Compound  Space group  measured  Functional  Lattice constant a [Å]  Lattice constant c [Å]  Density [g/cm³]  Mean distance to the nearest neighbour [Å]  Shortest distance from Be to another atom [Å]
BeO  P42/mnm  a = 4.75, c = 2.74 Å (β, high-temperature phase, prepared at 2100 C, X-ray diffraction), density 2.69 g/cm³ (β, tetragonal, theoretical density, high-temperature phase)  DFT-r2SCAN  4.612  2.686  2.908  1.614  1.614